Calculated properties

## Mo₃In (No. 225)
PET-MAD-S 1.6 (machine-learned potential) results
remark: doubtful: the cell and its end members may not have kept one structure
energy of mixing from Mo and In in the Im-3m structure: 332.1 meV/atom

## MoIn₇ (No. 229)
PBE results
remark: not the ground state; doubtful: the cell and its end members may not have kept one structure
energy of mixing from Mo and In in the Im-3m structure: 318.6 meV/atom